{"formula": "isolated neutral C–Cl atom pair", "case": "lowest electronic state found, relative to the separate atoms", "xc": "scalar-relativistic PBE0", "remark": "not checked against measurements", "pair potential V(r) at r = 1.4 Å [eV]": -3.161}
{"formula": "isolated neutral Ni–Ge atom pair", "case": "lowest electronic state found, relative to the separate atoms", "xc": "scalar-relativistic MP2", "remark": "not checked against measurements; far from CCSD(T), as second order isn't enough", "pair potential V(r) at r = 1.3 Å [eV]": 17.07, "pair potential V(r) at r = 1.4 Å [eV]": 7.945, "pair potential V(r) at r = 1.5 Å [eV]": 2.113, "pair potential V(r) at r = 1.6 Å [eV]": -1.613, "pair potential V(r) at r = 1.8 Å [eV]": -5.350}
{"formula": "an isolated pair of neutral Ti atoms", "case": "lowest electronic state found, relative to the separate atoms", "xc": "scalar-relativistic CCSD(T)", "remark": "not checked against measurements", "pair potential V(r) at r = 0.6 Å [eV]": 538.7, "pair potential V(r) at r = 0.7 Å [eV]": 293.9, "pair potential V(r) at r = 0.8 Å [eV]": 169.7, "pair potential V(r) at r = 0.9 Å [eV]": 106.9, "pair potential V(r) at r = 1 Å [eV]": 65.67, "pair potential V(r) at r = 1.1 Å [eV]": 40.25}
{"formula": "isolated neutral Na–W atom pair", "case": "lowest electronic state found, relative to the separate atoms", "xc": "scalar-relativistic MP2", "remark": "not checked against measurements", "pair potential V(r) at r = 0.3 Å [eV]": 4947.4, "pair potential V(r) at r = 0.35 Å [eV]": 3284.9, "pair potential V(r) at r = 0.4 Å [eV]": 2274.1, "pair potential V(r) at r = 0.45 Å [eV]": 1623.6, "pair potential V(r) at r = 0.5 Å [eV]": 1179.6, "pair potential V(r) at r = 0.6 Å [eV]": 641.2}